First-principles data

Q: What does r²SCAN give for orthorhombic ThReB$_{4}$ (Cmmm) (+2% biaxial strain in the (001) plane, other dimensions held)?
A: The calculated E$_{g}$ is 0.0 eV.

Q: What does r²SCAN give for tetragonal Sr$_{3}$ZrHf$_{2}$O$_{9}$ (P4/mmm) (+3% biaxial strain in the (001) plane)?
A: The calculated E$_{g}$ is 3.9 eV.

Q: What does HSE give for SiGe7 (P-43m) (+0.8% biaxial strain in the (111) plane) (remark: doubtful: the step to a band edge, which was taken from another method's bands, may not hold here)?
A: The calculated E$_{g}$ is 0.6 eV.

Task: estimate the DFT-LDA result for rhombohedral In$_{3}$AlO$_{6}$ (R3) (-1.6% biaxial strain in the (0001) plane).
Answer: calculated E$_{g}$ 1.5 eV

Task: estimate the DFT-LDA result for AlBSb2 (Pmma) (at 1.5 GPa).
Answer: calculated E$_{g}$ 0.0 eV

Q: What does GGA-PBEsol give for hexagonal VMoN$_{2}$ (P$\bar{6}$m2)?
A: The calculated E$_{g}$ is 0.0 eV.

Q: What does HSE06@PBE give for orthorhombic GeSi$_{3}$O$_{8}$ (Cmmm) (+0.5% biaxial strain in the (001) plane)?
A: The calculated E$_{g}$ is 5.9 eV.

Q: What does PBE0@PBE give for tetragonal silver tetrafluoroaurate (I4/mcm)?
A: The calculated E$_{g}$ is 3.8 eV.